First-principles data

Formula & Case & Method & Mean length of the Y–O bonds to the ligand's carboxyl donors [angstrom] & avg. d(Y–N_amine) [angstrom] & Mean bond length ⟨Y–Ow⟩ [angstrom] & Number of hydrogen bonds donated to outer-sphere water molecules & Number of HOH···solute hydrogen bonds from the outer waters \\
\hline
Y(C₂H₄NO₂)₂(H₂O)₄⁺ (aq) & dodecahedral, singlet, ligand bound by 2 amine N and 2 carboxyl O; ligand, in any protonation state: glycinate & B3LYP-D4/C-PCM with 12 explicit outer waters & 2.333 & 2.529 & 2.424 & 9 & 7 \\